DFT results

When orthorhombic LiGe2N3 (#36) (partner: Ag(111)) is calculated with r2SCAN+rVV10, the adhesion energy per unit area on Ag(111) calculated with r2SCAN+rVV10 is 1.24 J m-2, the r2SCAN+rVV10 wetting ratio with Ag(111) is 0.53 and the Ag(111) interface energy σ_int from r2SCAN+rVV10 is 1.65 J m-2.